First-principles data

monoclinic HfO2, Li at an interstitial site, charge 0, spin 1/2, about C1 symmetry, nucleus: Hf with 7 O at 2.05 to 2.26 Å, 5.62 Å from the atom with the most spin / HSE06 (remark: this charge is never the stable one) / local spin population from Voronoi analysis: 0.010 electrons / atomic s spin population ρ_s (PAW sphere): 0.001 electrons / d-orbital spin population in the atom's PAW sphere: 0.009 electrons
alpha-CaF2, Zn substituting for Ca, μ_i = μ_i(pure element) for every species / r2SCAN with HSE06 band edges (remark: not checked against measurements) / formation energy with the Fermi level at midgap: 5.66 eV / defect charge state q (E_F at midgap): 0.00 e
a free-standing (100) film of 3 cation layers cut from polar orthorhombic (Pca21) Hf0.5Zr0.5O2, polar axis c, Hf and Zr in alternate planes, bare, faces named by its polarization as cut / r2SCAN on r2SCAN+rVV10 geometries (remark: not checked against measurements; the film left that phase as it relaxed, and what it became depends on the search) / surface excess energy per unit area relative to the parent crystal, averaged over both sides: 1.490 J/m² / ΔE vs. bulk monoclinic (P21/c): 845.3 meV per cation / ΔE_vac (P+ surface minus P− surface): 0.00 eV
non-crystalline Al2O3 with 7.2 surface OH groups per square nanometer, reaction O-H* + AlMe3 → O-AlMe2* + CH4 (AlMe3 = trimethylaluminium) at a full inhibitor layer of bis(dimethylamino)dimethylsilane (bound by SiMe2(NMe2)2 + H* → SiC4H12N* + C2H7N; 1.8 per nm²), less one molecule per cell,, 10 Pa gas pressure, 1.11 nm² cell / transition-state theory on r2SCAN+rVV10 (remark: not checked against measurements; one patch of a glass that a learned potential made; the slab has a lower form; with estimated vibrations) / log10 k_des (k_des in s⁻¹) for the gaseous product at 250 °C: 11.6 / log10 of the probability of reaction per gas-surface collision at 250 °C: 0.0
(Lu, Nb):ZrO2, antipolar orthorhombic Pbca, Lu/(all cations) = 6.25%, Nb/(all cations) = 6.25%, relaxed lattice parameters and positions (zero stress), one Zr28Lu2Nb2O64 SQS, no configurational averaging / r2SCAN+rVV10 / average AIM (Bader) charge of Lu: 2.22 e / average AIM (Bader) charge of Zr: 2.69 e / average AIM (Bader) charge of Nb: 2.88 e / average AIM (Bader) charge of O: -1.34 e
α-cristobalite SiO2(101) with 4.9 single silanols per nm², etch step (*O)3SiF + H2(g) → (*O)2SiHF + *OH (H2 breaking the Si-O back bond), 1.63 nm² cell / r2SCAN+rVV10 (remark: this method missed its lab check on barriers) / E_act (adsorbed reactants → TS): 2.52 eV / transition state energy E_TS referenced to the free reactants: 2.45 eV / backward activation energy E_a,b: 1.03 eV
AlF3 + SiCl3 → AlF2 + SiCl3F (abstraction, gas phase) / transition-state theory with Eckart tunneling on ωB97M-V//ωB97X-D3(BJ) (remark: a lower saddle may exist) / log10 k at 100 °C (high-pressure limit, k in cm³ molecule⁻¹ s⁻¹): -17.9 / log10 k at 200 °C (high-pressure limit, k in cm³ molecule⁻¹ s⁻¹): -17.2 / log10 k at 300 °C (high-pressure limit, k in cm³ molecule⁻¹ s⁻¹): -16.7 / log10 k at 400 °C (high-pressure limit, k in cm³ molecule⁻¹ s⁻¹): -16.3
the reaction Si2H6* → 2 SiH3* on Si-terminated tetragonal MoSi2(112) precovered with 16.9 Si per nm², 1.24 nm² cell / harmonic transition-state theory on optB88-vdW//rev-vdW-DF2 (remark: the same calculation in rev-vdW-DF2 missed its lab check on clean surfaces' barriers; the layer has a lower arrangement that the search missed; the surface itself rearranges; counts from the reactant's rearranged layer) / log₁₀ of the surface reaction probability per collision from the gas phase at 300 °C: -6.6
Ti-for-Si substitution at the (011) twin interface in TiSi2 with the C54 structure, one antisite atom per 1.13 nm², with a the shortest axis and c the longest / RPBE (remark: not checked against measurements; the fracture surfaces are metastable) / E_seg(free surface) − E_seg(interface) per antisite atom in the Rice-Wang model, with E_seg negative if bound and the most stable site on either fracture surface: -0.77 eV
gaseous RhF(CO)3, name: tricarbonylfluororhodium / r2SCAN-D4//ωB97X-D3(BJ) (remark: not checked against measurements) / first vertical ionization energy: 9.32 eV / IP_ad: 9.24 eV / vertical first electron affinity: 1.20 eV / adiabatic EA: 1.63 eV / anion VDE: 2.23 eV
amorphous InGaZnO4 of low density (5.53 g/cm³), O atom (bonded to 2 In and 1 Zn; 3.81 Å from the defect) at an O vacancy (charge 0; the missing O was bonded to 3 In and 1 Ga; nearest metals In at 2.2 Å, Ga at 2.2 Å, In at 2.4 Å, In at 2.8 Å and In at 3.0 Å) / LAK on r2SCAN geometries (remark: such values missed their lab check; a learned potential made the glass) / ¹⁷O quadrupole coupling constant (C_Q): 4.01 MHz
H/Si(001)-(2×1) (fully covered apart from the reacting sites), band of the Si-Cl stretch of Cl bonded to Si (2 modes per cell) at the reacting site after the step SiH2Cl2(g) → SiH2Cl* + Cl* (at the two atoms of one dimer (bare Si and bare Sn)), slab model with a cell area of 2.4 nm² / PBEsol (remark: the product may have lower forms) / harmonic band position averaged over modes with intensities as weights: 528 1/cm
clean silicon (001) 2×1 surface under an equibiaxial in-plane strain of +1.5%, neutral Sb atom on Si's site, 2.44 nm² simulation cell / HSE06-D3(BJ)//r2SCAN+rVV10 (remark: r2SCAN+rVV10 missed its lab check; its electronic state is in doubt) / segregation energy from the ninth to the sixth atomic layer, negative if favourable: -0.14 eV
electron-induced loss of a singly charged bromine cation from gas-phase MoBr3 leaving neutral MoBr2 and 2 free electrons / r2SCAN-D4//ωB97X-D3(BJ) (remark: not checked against measurements) / 0 K thermochemical limit for the reaction: 15.24 eV
bare Ru(0001) slab, reaction HfCp2Cl2 → Hf(C5H5)2Cl* + Cl* (HfCp2Cl2 = dichlorobis(cyclopentadienyl)hafnium), 1.01 nm² periodic slab model / r2SCAN+rVV10 (remark: other bonds change too) / Bader charge on the reacting Ru atom in the transition state: -0.12 e / Bader charge on the reacting Hf atom in the transition state: 2.00 e / Bader charge on the reacting Cl atom in the transition state: -0.58 e
gas-phase ion-pair formation e⁻ + SiMe(OH)3 → SiMe(OH)2⁺ + OH⁻ + e⁻ / ωB97M-V//ωB97X-D3(BJ) (remark: not checked against measurements) / 0 K thermochemical limit for the reaction: 10.33 eV